First-principles data

DFT-PBE gives the trigonal Te(0001) surface (film thickness 7.9 Å) a slab thickness d between the centres of the outermost atoms of 5.191 angstrom. DFT-PBEsol predicts that the CsKMnH$_{6}$(110) surface [F$\bar{4}$3m] (film thickness 6.0 Å) has a slab thickness d between the centres of the outermost atoms of 4.647 angstrom and a minimum interatomic distance of 1.635 angstrom. DFT-PBEsol predicts that the LaAlH$_{6}$(11$\bar{2}$0) surface [R$\bar{3}$m] (film thickness 16.1 Å) has a slab thickness d between the centres of the outermost atoms of 15.21 angstrom and a minimum interatomic distance of 1.704 angstrom. DFT-r2SCAN predicts that the Li$_{3}$Cl$_{2}$I(110) surface [I4/mmm] (film thickness 5.5 Å) has a slab thickness d between the centres of the outermost atoms of 3.530 angstrom.